Q: What does r2SCAN give for CHf₂O [R3̄m]?
A: The ρ is 13.09 g/cm3, the energy relative to the most stable decomposition products is 118 meV per atom, the atomisation energy per atom is 7.68 eV/atom and the density of states at the Fermi level is 0.22 per eV per atom.

Q: What does PBEsol give for LiY3Te4 [I4/mmm]?
A: The ρ is 5.88 g/cm3, the energy relative to the most stable decomposition products is 8 meV per atom and the density of states at the Fermi level is 0.38 per eV per atom.